According to optB88-vdW//rev-vdW-DF2, Al(C₂H₅)₃(ads) on NiAl(110) (Al/Ni-terminated, precovered with Cp at 3.0 × 10¹⁴ cm⁻²) (1.64 nm² of surface per periodic cell) (remark: the same calculation in rev-vdW-DF2 missed its lab check on clean surfaces; the clean surface's cell may differ in width; it binds differently on the clean surface) has a change in E_ads with respect to the pristine surface (positive = less strongly bound) of 0.13 eV.

At the DD-PBE0 on HSE06 geometries level, P_Si–V_Si in zinc-blende Si₀.₅Ge₀.₅ in F-43m (an ordered alloy, charge 0, spin 1/2, about C1 symmetry, nucleus: Si with 4 Ge at 2.39 to 2.42 Å, 5.91 Å from the atom with the most spin) (remark: the ground state is unsure) shows an atomic spin population (Voronoi partitioning) of 0.029 electrons.